DFT results

Compound; Symmetry; System; Theory; Result
orthorhombic GeNi; Pnma, orthorhombic; -; PBEsol+DMFT; "max. long-lived d moment (PM state) 0.038 μ_B; largest instantaneous d-shell moment m_inst 0.985 μ_B; quasi-particle mass in units of the bare band mass 1.157"
alpha-Ti; P63/mmc, hexagonal; -; PBEsol+DMFT; "max. long-lived d moment (PM state) 0.166 μ_B; largest instantaneous d-shell moment m_inst 1.680 μ_B; quasi-particle mass in units of the bare band mass 1.214"
CuFeNiPt; I-4m2, tetragonal; -; PBEsol+DMFT; "max. long-lived d moment (PM state) 2.681 μ_B; largest instantaneous d-shell moment m_inst 2.860 μ_B"
Co8Fe2NbW; P-4m2, tetragonal; (1,1) superlattice; PBEsol+DMFT; "max. long-lived d moment (PM state) 2.235 μ_B; largest instantaneous d-shell moment m_inst 2.572 μ_B"
fct CoPt; -; -; PBEsol+DMFT; "max. long-lived d moment (PM state) 1.217 μ_B; largest instantaneous d-shell moment m_inst 1.779 μ_B; quasi-particle mass in units of the bare band mass 2.721"
Ru; -; -; PBEsol+DMFT; "max. long-lived d moment (PM state) 0.090 μ_B; largest instantaneous d-shell moment m_inst 1.584 μ_B; quasi-particle mass in units of the bare band mass 1.183"
CoIrMn2Pt4; P4/mmm, tetragonal; (1,1) superlattice; PBEsol+DMFT; "max. long-lived d moment (PM state) 3.607 μ_B; largest instantaneous d-shell moment m_inst 3.773 μ_B"
PSe2Ti2; -; sheet; PBEsol+DMFT; "max. long-lived d moment (PM state) 0.099 μ_B; largest instantaneous d-shell moment m_inst 1.546 μ_B; quasi-particle mass in units of the bare band mass 1.127"
Ni; -; -; PBEsol+DMFT; "max. long-lived d moment (PM state) 0.311 μ_B; largest instantaneous d-shell moment m_inst 1.039 μ_B; quasi-particle mass in units of the bare band mass 2.225"
Mo3NbTa2; R-3m, rhombohedral; -; PBEsol+DMFT; "max. long-lived d moment (PM state) 0.043 μ_B; largest instantaneous d-shell moment m_inst 1.753 μ_B; quasi-particle mass in units of the bare band mass 1.065"
CoFeGaMn; I-4m2, tetragonal; (3,3) superlattice; PBEsol+DMFT; "max. long-lived d moment (PM state) 3.271 μ_B; largest instantaneous d-shell moment m_inst 3.498 μ_B"
Mg2ZrTiO6; R3; 1 + 1 superlattice; PBEsol+DMFT; "max. long-lived d moment (PM state) 0.000 μ_B; largest instantaneous d-shell moment m_inst 1.158 μ_B"
NiZn3; I4/mmm; -; PBEsol+DMFT; "max. long-lived d moment (PM state) 0.026 μ_B; largest instantaneous d-shell moment m_inst 0.871 μ_B; quasi-particle mass in units of the bare band mass 1.113"
CCr; P63/mmc, hexagonal; -; PBEsol+DMFT; "max. long-lived d moment (PM state) 0.254 μ_B; largest instantaneous d-shell moment m_inst 1.880 μ_B; quasi-particle mass in units of the bare band mass 1.360"
CoPdNi2; R-3m; -; PBEsol+DMFT; "max. long-lived d moment (PM state) 1.252 μ_B; largest instantaneous d-shell moment m_inst 1.770 μ_B; quasi-particle mass in units of the bare band mass 2.749"
MnNi3Pd4; I4/mmm, tetragonal; -; PBEsol+DMFT; "max. long-lived d moment (PM state) 3.986 μ_B; largest instantaneous d-shell moment m_inst 4.081 μ_B"